DFT results

We ran DFT (r2SCAN) on ZrTi5 in P-62m and found that its mean Bader basin volume V<sub>Bader</sub> of Zr is 22.8 Å^3 and its mean Bader basin volume V<sub>Bader</sub> of Ti is 17.3 Å^3.
We ran r2SCAN+rVV10 on YZrBi in P4/nmm, #129 and found that its mean Bader basin volume V<sub>Bader</sub> of Y is 18.7 Å^3, its mean Bader basin volume V<sub>Bader</sub> of Zr is 21.3 Å^3 and its mean Bader basin volume V<sub>Bader</sub> of Bi is 39.1 Å^3.
When Cu<sub>5</sub>In in C2/m, #12 is calculated with DFT (r2SCAN), the mean Bader basin volume V<sub>Bader</sub> of Cu is 12.5 Å^3 and the mean Bader basin volume V<sub>Bader</sub> of In is 15.9 Å^3.
We ran r2SCAN+rVV10 on ordered Cs<sub>2.5</sub>Li<sub>0.5</sub>Bi in P6<sub>3</sub>/mmc, #194 and found that its mean Bader basin volume V<sub>Bader</sub> of Cs is 47.1 Å^3, its mean Bader basin volume V<sub>Bader</sub> of Li is 5.2 Å^3 and its mean Bader basin volume V<sub>Bader</sub> of Bi is 81.7 Å^3.
When NiBi<sub>3</sub> in P2<sub>1</sub>/m, #11 is calculated with r2SCAN+rVV10, the mean Bader basin volume V<sub>Bader</sub> of Ni is 14.6 Å^3 and the mean Bader basin volume V<sub>Bader</sub> of Bi is 30.0 Å^3.
We ran DFT (r2SCAN) on NbFeGe in Amm2, #38 and found that its mean Bader basin volume V<sub>Bader</sub> of Nb is 14.5 Å^3, its mean Bader basin volume V<sub>Bader</sub> of Fe is 12.6 Å^3 and its mean Bader basin volume V<sub>Bader</sub> of Ge is 16.9 Å^3.
We ran DFT (r2SCAN) on ScPuS<sub>3</sub> in Pnma, #62 and found that its mean Bader basin volume V<sub>Bader</sub> of Sc is 9.9 Å^3, its mean Bader basin volume V<sub>Bader</sub> of Pu is 20.3 Å^3 and its mean Bader basin volume V<sub>Bader</sub> of S is 26.5 Å^3.
When KNiTc<sub>2</sub>O<sub>8</sub> in C2/m, #12 is calculated with r2SCAN+U, the mean Bader basin volume V<sub>Bader</sub> of K is 20.1 Å^3, the mean Bader basin volume V<sub>Bader</sub> of Ni is 8.6 Å^3, the mean Bader basin volume V<sub>Bader</sub> of Tc is 11.7 Å^3 and the mean Bader basin volume V<sub>Bader</sub> of O is 16.8 Å^3.
We ran r2SCAN+rVV10 on P<sub>2</sub>Se<sub>7</sub> in P2<sub>1</sub>/c, #14 and found that its mean Bader basin volume V<sub>Bader</sub> of P is 15.1 Å^3 and its mean Bader basin volume V<sub>Bader</sub> of Se is 31.6 Å^3.
When Ra<sub>2</sub>CaRuO<sub>6</sub> in Fm-3m, #225 is calculated with DFT (r2SCAN), the mean Bader basin volume V<sub>Bader</sub> of Ra is 25.3 Å^3, the mean Bader basin volume V<sub>Bader</sub> of Ca is 10.9 Å^3, the mean Bader basin volume V<sub>Bader</sub> of Ru is 9.2 Å^3 and the mean Bader basin volume V<sub>Bader</sub> of O is 13.3 Å^3.
We ran DFT (r2SCAN) on ScZr<sub>5</sub>Au<sub>6</sub> in Cm, #8 and found that its mean Bader basin volume V<sub>Bader</sub> of Sc is 10.2 Å^3, its mean Bader basin volume V<sub>Bader</sub> of Zr is 15.3 Å^3 and its mean Bader basin volume V<sub>Bader</sub> of Au is 25.1 Å^3.
We ran DFT (r2SCAN) on Ca<sub>2</sub>Mg<sub>3</sub>Zn<sub>4</sub> in C2/m, #12 and found that its mean Bader basin volume V<sub>Bader</sub> of Ca is 15.8 Å^3, its mean Bader basin volume V<sub>Bader</sub> of Mg is 11.0 Å^3 and its mean Bader basin volume V<sub>Bader</sub> of Zn is 33.3 Å^3.
We ran DFT (r2SCAN) on VSb<sub>2</sub> in I4/mcm, #140 and found that its mean Bader basin volume V<sub>Bader</sub> of V is 12.4 Å^3 and its mean Bader basin volume V<sub>Bader</sub> of Sb is 25.9 Å^3.
We ran DFT (r2SCAN) on ordered Mg<sub>0.25</sub>Cd<sub>0.75</sub>SeO<sub>3</sub> in P-1, #2 and found that its mean Bader basin volume V<sub>Bader</sub> of Mg is 4.7 Å^3, its mean Bader basin volume V<sub>Bader</sub> of Cd is 14.7 Å^3, its mean Bader basin volume V<sub>Bader</sub> of Se is 17.2 Å^3 and its mean Bader basin volume V<sub>Bader</sub> of O is 14.6 Å^3.
We ran r2SCAN+rVV10 on PbICl in Pnma, #62 and found that its mean Bader basin volume V<sub>Bader</sub> of Pb is 23.9 Å^3, its mean Bader basin volume V<sub>Bader</sub> of I is 40.5 Å^3 and its mean Bader basin volume V<sub>Bader</sub> of Cl is 25.9 Å^3.
We ran r2SCAN+rVV10 on KPuGeSe4 in P21 and found that its mean Bader basin volume V<sub>Bader</sub> of K is 22.1 Å^3, its mean Bader basin volume V<sub>Bader</sub> of Pu is 21.7 Å^3, its mean Bader basin volume V<sub>Bader</sub> of Ge is 14.6 Å^3 and its mean Bader basin volume V<sub>Bader</sub> of Se is 35.6 Å^3.